DFT results

Formula & Space group & Theory & Bulk modulus [GPa] \\
\hline
Bi2Pd4Zr3Sb2 & I-42m & r²SCAN & 105 \\
CeSrI4 & C2/c & r²SCAN+U & 22 \\